Simulation summary

With LAK on r2SCAN geometries, we obtain for an O atom (bonded to 3 In and 1 Ga; to 3 In without the defect; 3.57 Å from the defect) at interstitial H (charge -1; as a hydroxyl; nearest metals Zn at 2.5 Å, In at 2.9 Å, Ga at 3.3 Å, Ga at 3.4 Å and Zn at 3.6 Å) in low-density amorphous structure of InGaZnO4 at 4.75 grams per cubic centimetre (remark: such values missed their lab check; a learned potential made the glass; it may ionize in a larger cell; metals trap two of the electrons, and in HSE06 such forms are almost never as stable as charge +1) a NQCC C_Q for ¹⁷O of 4.64 MHz.